| crystal | case | theory | remark | quadrupole coupling eQVzz/h of ⁷³Ge [MHz] | net spin on the atom (in its Voronoi cell) [electrons] |
|---|---|---|---|---|---|
| alpha-quartz germanium dioxide | Ge-site Mg, charge +1, spin 3/2, about C2 symmetry, nucleus: Ge with 4 O at 1.72 to 1.82 Å, 1.82 Å from the atom with the most spin, mean of 2 alike | PBEsol on HSE06 geometries | a lower, rearranged state exists; the ground state is unsure | -33.9 | -0.012 |